Crystal	System	Functional	Remark	Result
an O vacancy with added 2 Cl near the interface of amorphous Al2O3 on amorphous InGaZnO4	0.6 Å into the amorphous Al2O3 from interface 1	HSE06	one site in one model; not checked against measurements	binding energy of 2 Cl relative to free atoms (positive = bound), in charge state 0 before and after 7.25 eV
O vacancy decorated with 2 Cl near the interface of amorphous SiO₂ on amorphous InGaZnO₄ (model no. 2)	z = 1.2 Å into amorphous InGaZnO₄, with z = 0 at interface 1	HISS	one site in one model; the defect moves or rebonds away from this site; a nearby site is lower; a lower structure may be missing; includes a wider rearrangement of the stack; not checked against measurements	binding energy of 2 Cl relative to free atoms (positive = bound), in charge state +2 before and after 2.06 eV; Eb relative to 2 free Cl atoms (positive if bound), EF at the VBM of a-InGaZnO₄ 2.06 eV; −ΔE for the capture of 2 free Cl atoms, EF at midgap of a-InGaZnO₄ 2.33 eV